| Crystal | Space group | Theory | Shear modulus [GPa] | Young's modulus [GPa] | experiment |
|---|---|---|---|---|---|
| PaOs₂ | Cmc2₁ | r2SCAN | 56 | 157 | - |
| AlCr₆Rh₃O₂₄ | R3 | r²SCAN+U | 31 | 72 | - |
| Hg2In4P5Se | Cm | r²SCAN+rVV10 | 20 | 55 | - |
| Ti₇N | R3̄ | r2SCAN | 43 | 116 | - |
| NiPt₃Si₄ | P2₁/m | r2SCAN | 84 | 220 | - |
| RuI3 | Pmmn | r²SCAN+rVV10 | 8 | 20 | - |
| chromium nitride | P6̄m2 | r2SCAN | 193 | 452 | CrN (B1-NaCl, Fm-3m): Young's modulus = 400 GPa |
| PbMg4GeV2O12 | I212121 | r2SCAN | 59 | 152 | - |
| PbCu2MoO6 | Pbca | r²SCAN+U | 28 | 70 | - |
| GaAl2P3 | Amm2 | r2SCAN | 46 | 116 | - |
| LaCuO3 | Pnma | r²SCAN+U | 44.8 | 116 | - |
| Ca₆Ti₃Ta₅N₁₄ | P2/m | r2SCAN | 158 | 383 | - |
| Mg₂Hf₃N₄ | R3̄m | r2SCAN | 82 | 211 | - |
| HfTaN2 | P63/mmc | r2SCAN | 149 | 385 | - |
| Co₃BeSi₄ | R3̄m | r2SCAN | 95 | 246 | - |
| Cu₂HgSiTeS₃ | Cm | r2SCAN | 27 | 71 | - |
| Li₂BeSnTe₄ | I4̄2m | r²SCAN+rVV10 | 15 | 38 | - |
| ordered Na₀.₅Li₀.₅Cl | P3m1 | r2SCAN | 8 | 21 | - |
| Fe₃Ni | Cmmm | r2SCAN | 52 | 144 | - |
| Ti₉Ge₄Si₃ | I4̄2m | PBEsol | 74 | 191 | - |
| TeO2 | P-3m1 | r2SCAN | 23 | 58 | TeO2 (P41212): Young's modulus = 45 GPa; TeO2 (paratellurite, P41212): shear modulus = 20.4 GPa (298 K, isotropic average) |
| NaYVWO6 | P21 | r²SCAN+U | 78 | 198 | - |
| Tl₅SrTiVS₈ | P2₁ | r²SCAN+rVV10 | 10 | 26 | - |
| CdGa₂GeAs₄ | Pmn2₁ | r²SCAN+rVV10 | 38 | 97 | - |
| RbSnBi | I4̄2d | r2SCAN | 8 | 21 | - |
| BiAuTe₃ | R3m | r²SCAN+D4 | 17 | 46 | - |
| LiAg₃ | P6₃/mmc | r2SCAN | 19 | 52 | - |
| monoclinic CuMnO₂ | - | r²SCAN+U | 45 | 122 | - |
| LaDyTi2O5S2 | I4mm | r2SCAN | 63 | 164 | - |
| Sc3AlB | Pm-3m | r2SCAN | 59 | 144 | - |
| Hf₂SiSe | P6₃/mmc | PBEsol | 56 | 146 | - |
| LiInSi | F-43m | r²SCAN+rVV10 | 31 | 78 | - |